{"formula": "LaFeAl4", "sg": "Pmma, orthorhombic", "xc": "optPBE-vdW", "D(E) averaged from about 0.4 eV below to about 0.4 eV above EF [states/eV per atom]": 0.590}